First-principles data

NaBHfO₄ (#82) by EV93 => hole mass (harmonic mean over directions) 3.243 m_e